Computed values

[a mean-field microkinetic model on r²SCAN+rVV10//rev-vdW-DF2 (worse than guessing on published processes)] Rh-on-Rh(111) thermal ALD with (C2H5C5H4)Rh(CO)2 dosed before O2 in each cycle, doses: 10 Pa for 2 s then 100 Pa for 10 s, with 5 s purges (remark: this model missed its lab check; the model has no sink for the precursor's carbon, so any that stays limits growth; the slab's lower magnetic state isn't used; self-limited growth, with solid C favoured): net Rh growth per cycle at 200 °C = 2.1 atoms/nm²